First-principles data

| Formula | Space group | Functional | Result |
|---|---|---|---|
| Bi25O38 | P1 | r2SCAN meta-GGA | stiffness matrix element C24 2.1 GPa; stiffness matrix element C25 -2.2 GPa; stiffness matrix element C26 10.1 GPa; stiffness matrix element C34 2.4 GPa; stiffness matrix element C35 -0.4 GPa; stiffness matrix element C36 -4.1 GPa |
| Li2OsO5 | #9 | HSE06 hybrid DFT | calculated minimum direct band gap 2.99 eV; calculated band gap with SOC 2.82 eV; calculated SOC-corrected minimum direct gap 2.89 eV |